First-principles data

CdBeSSe in P-4m2 / TASK / hole conductivity effective mass (directional harmonic mean) 0.474 m₀
Al2GaB2N5 in R3m / v2-sregTM / hole conductivity effective mass (directional harmonic mean) 0.778 m₀
K5H4F in R-3m / DFT-PBEsol / hole conductivity effective mass (directional harmonic mean) 2.056 m₀ / Voigt–Reuss–Hill shear modulus 12.31 GPa / Young's modulus (Voigt–Reuss–Hill average) 29.89 GPa / C11 33.39 GPa / C12 8.76 GPa
HgMg5O6 in P-3m1 / DFT (LDA) / hole conductivity effective mass (directional harmonic mean) 2.977 m₀